Simulation summary

Q: What does DFT (PBEsol) give for ScSe (space group P63/mmc)?
A: The enthalpy of formation is -1.72 eV/atom.

Q: What does OFR2 give for Fe2CoAl4 (space group I4/mmm) (remark: doubtful: it includes the strain energy of another functional's geometry)?
A: The enthalpy of formation is -0.33 eV/atom.

Q: What does PBEsol+D3(BJ) give for Mg2Zn2SSe3 (space group Cm) (remark: doubtful: it includes the strain energy of another functional's geometry)?
A: The enthalpy of formation is -0.94 eV/atom.

Q: What does hybrid DFT (HSE06) give for AuAlS2 (space group P3m1)?
A: The enthalpy of formation is -0.66 eV/atom.

Q: What does DFT (r2SCAN) give for Ti4ZnRh (space group P4/mmm) (superlattice period 1 + 1)?
A: The enthalpy of formation is -0.44 eV/atom.

Task: estimate the DFT (r2SCAN) result for YLuBiO2 (space group Cmmm) (superlattice period 1 + 1).
Answer: enthalpy of formation -2.94 eV/atom

Task: estimate the hybrid DFT (HSE06) result for BaLa2O2 (space group I4/mmm) (remark: doubtful: it includes the strain energy of another functional's geometry).
Answer: enthalpy of formation -2.37 eV/atom

Task: estimate the DFT-LDA result for Hf2OsAl3 (space group P63/mmc) (remark: doubtful: it includes the strain energy of another functional's geometry).
Answer: enthalpy of formation -0.58 eV/atom

Task: estimate the SevenNet-0 (machine-learned potential) result for Ta3Nb3Zn2 (space group R32) (superlattice period 1 + 1).
Answer: enthalpy of formation 0.00 eV/atom

Task: estimate the SevenNet-l3i5 (machine-learned potential) result for K4Sn4As2SbP (space group Cm).
Answer: enthalpy of formation -0.39 eV/atom

Q: What does DFT-LDA give for NbRuIrCu (space group Pmmm) (remark: doubtful: it includes the strain energy of another functional's geometry)?
A: The enthalpy of formation is -0.20 eV/atom.

Task: estimate the hybrid DFT (HSE06) result for NbVC2 (space group Pmmn) (superlattice period 2 + 2).
Answer: enthalpy of formation -0.57 eV/atom